monoclinic GaNaCs₂OS₂ [P2₁/c, No. 14] / r2SCAN / net spin moment 0.00 μB per atom
orthorhombic SnLa₂S₅ [Pbam, No. 55] / r2SCAN+rVV10 / bulk modulus B0 82 GPa
Pb2Be4O7 [P63mc] / PBEsol / net spin moment 0.00 μB per atom
rhombohedral ScAuO₂ [R3̄m, No. 166], temperature: 300 / Boltzmann equation in r2SCAN / lattice thermal conductivity (κxx + κyy + κzz)/3 at 300 K (r2SCAN, BTE) 17.48 W/m·K / minimum over directions of the r2SCAN lattice thermal conductivity (LTC) at 300 K 15.5 W/m·K / lattice thermal conductivity anisotropy ratio κ_max/κ_min at 300 K (BTE, r2SCAN) 1.39 / ⟨Γ/ω⟩ (phonon BTE, r2SCAN, 300 K) 1.62 % / relative coherence contribution to the lattice thermal conductivity at 300 K (BTE, r2SCAN) 0.82 %
tetragonal Os₂FeTi₅O [P4/mmm, No. 123] / r2SCAN / density ρ 9.46 g/cm^3 / energy relative to the most stable decomposition products 26 meV/atom / energy of cohesion 6.26 eV per atom / Fermi-level density of states 0.32 per eV per atom
zinc-blende cadmium telluride / G0W0@r2SCAN (with r2SCAN's spin-orbit coupling added) / calculated G₀W₀+SOC gap difference Eg(direct) − Eg(fundamental) 0.00 eV
triclinic SnGa₃CdP₅ [P1, No. 1] / HSE06 / calculated smallest direct band-gap energy Eg,dir 1.99 eV
tetragonal WOF₄ (tungsten oxide tetrafluoride) [I4/m, No. 87], (100)-oriented surface / r2SCAN+U+rVV10 / surface energy per unit area 0.11 J/m²
tetragonal ZnCuO₂ [P4₂/mmc, No. 131], temperature: 300 / Boltzmann equation in r2SCAN+U (remark: without scattering by spins) / average lattice thermal conductivity at 300 K (r2SCAN+U) 28.7 W/m·K / minimum over directions of the lattice thermal conductivity κl at 300 K from Boltzmann transport using r2SCAN with a Hubbard U correction 12.97 W/m·K / ratio of maximum to minimum directional lattice thermal conductivity at 300 K from the Boltzmann transport equation with r2SCAN+U 2.82
rhombohedral Ti₄Li₃SbO₁₂ [R3, No. 146] / r2SCAN / bulk modulus B0 160 GPa
orthorhombic IrSc₃C₄ [Immm, No. 71] / r2SCAN / density ρ 6.69 g/cm^3 / energy relative to the most stable decomposition products -20 meV/atom / energy of cohesion 6.82 eV per atom / Fermi-level density of states 0.28 per eV per atom
monoclinic SnHfO₄ [P2/c, No. 13], temperature: 300, grain: 20 / Boltzmann equation in the hybrid HSE06 / HSE06-BTE ⟨κl⟩ at 300 K 16.40 W/m·K / lattice thermal conductivity along the least conductive direction at 300 K (BTE, HSE06) 13.37 W/m·K / lattice thermal conductivity anisotropy ratio κ_max/κ_min at 300 K (BTE, HSE06) 1.40 / mode-averaged relative phonon linewidth ⟨Γ/ω⟩ (HSE06 + BTE, 300 K) 1.09 % / ratio of coherences' conductivity κC to total lattice thermal conductivity at 300 K (Boltzmann equation, HSE06) 1.92 % / average lattice thermal conductivity at 300 K for a grain size of 20 nm (HSE06) 5.3 W/m·K
hexagonal AlCo₃Cu₄O₈ [P6₃/mmc, No. 194] / r2SCAN+U / net spin moment 0.00 μB per atom
orthorhombic Li₂BeF₄ (lithium tetrafluoroberyllate) [Cmcm, No. 63], (010)-oriented surface / r2SCAN / surface energy per unit area 0.36 J/m²
monoclinic Sn₂HgCu₅Te₄Se₄(001) surface [P2, No. 3] / r2SCAN / surface energy per unit area 0.36 J/m²
L21 ZnNi₂Ge / r2SCAN / calculated band gap Eg 0.00 eV